Computed values

With r2SCAN+rVV10, we obtain for CaCuSb2Sr [Cmc21, No. 36] an average atomic basin volume of strontium from Bader analysis of 21.8 Å³, an average atomic basin volume of calcium from Bader analysis of 13.9 Å³, an average atomic basin volume of copper from Bader analysis of 18.2 Å³ and an average atomic basin volume of antimony from Bader analysis of 43.4 Å³.
Calculations on Ba3SnTa2O9 [P-3m1] with DFT-r2SCAN yield an average atomic basin volume of barium from Bader analysis of 23.4 Å³, an average atomic basin volume of tin from Bader analysis of 17.3 Å³, an average atomic basin volume of tantalum from Bader analysis of 9.1 Å³ and an average atomic basin volume of oxygen from Bader analysis of 14.0 Å³.
With DFT-r2SCAN, we obtain for BaF6KRh [F-43m, No. 216] an average atomic basin volume of potassium from Bader analysis of 17.9 Å³, an average atomic basin volume of barium from Bader analysis of 23.3 Å³, an average atomic basin volume of rhodium from Bader analysis of 11.2 Å³ and an average atomic basin volume of fluorine from Bader analysis of 13.8 Å³.
Calculations on MoPt6Cu [P4/mmm] with DFT-r2SCAN yield an average atomic basin volume of molybdenum from Bader analysis of 11.9 Å³, an average atomic basin volume of platinum from Bader analysis of 16.0 Å³ and an average atomic basin volume of copper from Bader analysis of 10.3 Å³.